DFT results

Sc4HfNi5 (P4/mmm) was studied in r²SCAN, where its worst-axis ρ_0λ equals 10.8 ×10⁻¹⁶ Ω m².
Al9Ni2Y3 (Immm) was studied in r²SCAN, where its worst-axis ρ_0λ equals 35.1 ×10⁻¹⁶ Ω m².